Calculated properties

[B3LYP-D4/C-PCM] second transition state in the aqueous cleavage of the Si-N bond of Si(NH2)2F-NHSiH3 (a cluster model of silicon nitride) by water (helped by ethylenediamine), 3 further explicit waters, etchant at 1 mol/L, associative path; at this point: H transfer: Si–N_LG distance (LG: leaving group) = 1.744 Å, modulus of the imaginary frequency ωi = 252 cm^-1
[PBEsol] interstitial O at the asymmetric 52.2° grain boundary (3 -4 0)/(2 -11 10) (Σ75) in bcc Mo, site ranked 1 of 142 from the most stable by a learned potential, 0.67 solute atoms per nm² (remark: not checked against measurements): energy change on moving the solute from its most stable site in bulk Mo to this site (negative if bound) = -2.85 eV
[B2GP-PLYP-D3(BJ)//ωB97X-D3(BJ)] the gas-phase ion-pair formation e⁻ + In(NCO) → In⁺ + NCO⁻ + e⁻ (remark: not checked against measurements): thermochemical threshold Eth(0 K) = 6.46 eV
[rev-vdW-DF2] surface reaction AlH2(N(CH3)2)(ads) → AlH2(ads) + N(CH3)2(ads) on W(110): aluminum-nitrogen distance in the activated complex (bond being broken) = 2.81 Å, rigid-slab imaginary frequency at the first-order saddle point, given as a positive number = 132 cm^-1, net QTAIM charge on the adsorbate in the transition state = -0.13 e, ZPE correction to the forward barrier = -0.05 eV